an independent-particle absorption spectrum (r²SCAN, shifted to HSE06's gap) gives Ge1 S1 Sr1 Te1 [Pmn21, orthorhombic] an IPA optical dielectric constant of 13.90, a long-wavelength birefringence in the independent-particle approximation of 1.167, an independent-particle refractive index in the long-wavelength limit of 3.73, a polarization anisotropy of the absorption onset of 0.32 eV and a computed blueshift of the optical absorption onset from the electronic band gap of 0.03 eV.
r²SCAN+D4 with independent particles and HSE06's gap predicts that Hf1 S4 Se2 Ti2 [Cm, monoclinic] (gap: HSE06, wavelength: 1350, thickness: 500) has an IPA optical dielectric constant of 12.99.
r²SCAN with independent particles and HSE06's gap predicts that the sodium calcium tantalum sulfide NaCa4Ta3S12 [I-42d, tetragonal] has an IPA optical dielectric constant of 4.95, a reciprocal dispersive power of 10.8, a polarization anisotropy of the absorption onset of 0.07 eV, a theoretical maximum solar cell efficiency for a film 500 nm thick of 2.1 % and an optical absorption coefficient α at 589 nm of 0.00 per μm.
r²SCAN+rVV10 with independent particles and HSE06's gap predicts that B1 Mg1 N3 Zn2 [P63mc, hexagonal] has an IPA optical dielectric constant of 4.46, a polarization anisotropy of the absorption onset of 2.33 eV, a theoretical maximum solar cell efficiency for a film 500 nm thick of 23.6 % and an optical absorption coefficient α at 589 nm of 3.32 per μm.